DFT results

When a free-standing (001) slab of monoclinic (P21/c) ZrO2 with 6 cation layers (with 2 × (O added as a peroxide) on each face per 27 Å² cell) is calculated with r2SCAN+rVV10 (remark: not checked against measurements; rough), the triplet–singlet energy difference (positive when the singlet is lower) is 3.1 eV.